We ran HSE on Si on C's site near the interface of SiO2 on 4H-SiC(1-100) (0.7 Å into the 4H-SiC from interface 1, at a site bonded to 4 Si) (remark: one site in one model; includes a wider rearrangement of the stack; a charge may be bound only by the small cell; this method missed its lab check) and found that its effective U for charge state +1 is 0.05 eV.